First-principles data

Crystal & Symmetry & System & Method & Surface energy [J m⁻²] \\
\hline
(21-30) CaCu5-type LaNi5 surface & - & - & r2SCAN & 1.91 \\
barium gallium nitride Ba2GaN & Cmcm, #63 & (151) surface & r2SCAN & 0.16 \\